First-principles data

CuAlW2O8 (P2/c) by r2SCAN -> quadrupole coupling size (Al) 3.88 MHz, highest NQR line (Al) 1.11 MHz, field gradient Vzz (W) 13.9 ×10²¹ V/m², field gradient's asymmetry (W) 0.47